Simulation summary

Calculations on tetragonal (P42/nmc) ZrO2 with Er on 12.5% of the cation sites and compensating vacancies on 3.12% of the O sites (stress-free, one quasi-random Zr28Er4O62 cell) with DFT-PBEsol (remark: not checked against measurements) yield a mean optical dielectric constant of 5.41.
Calculations on tetragonal P42/nmc Hf$_{0.5}$Zr$_{0.5}$O$_{2}$ with Sr substituting 3.12% of the cation sites and charge-compensating vacancies on 1.56% of the O sites (ε$_{xx}$ = ε$_{yy}$ = +1% referred to the polar phase's (111) plane, this phase's own lowest-energy orientation, one SQS realization, Zr$_{16}$Hf$_{15}$SrO$_{63}$) with DFT-PBEsol (remark: not checked against measurements; the tetragonal cell is distorted, and is tetragonal only on average) yield a mean optical dielectric constant of 5.30.
Calculations on Gd,Ge-codoped polar orthorhombic (Pca2_1) HfO$_{2}$ with Gd on 12.5% and Ge on 6.25% of the cation sites and compensating vacancies on 3.12% of the O sites (fully relaxed, single Hf$_{26}$Gd$_{4}$Ge$_{2}$O$_{62}$ SQS) with DFT (LDA) (remark: not checked against measurements) yield a mean optical dielectric constant of 5.00.
With DFT-r2SCAN, we obtain for tetragonal P42/nmc Hf$_{0.5}$Zr$_{0.5}$O$_{2}$ with Dy substituting 6.25% of the cation sites and charge-compensating vacancies on 1.56% of the O sites (fully relaxed, single Hf$_{15}$Zr$_{15}$Dy$_{2}$O$_{63}$ SQS) (remark: not checked against measurements) a mean optical dielectric constant of 4.86.